r²SCAN gives NaSr2AmTi4O12 (space group P-42m, No. 111) a nearest-neighbour bond length d(Ti–O) of 1.93 Å, a nearest-neighbour bond length d(Am–O) of 2.46 Å, a nearest-neighbour bond length d(Na–O) of 2.57 Å and a nearest-neighbour bond length d(Sr–O) of 2.57 Å.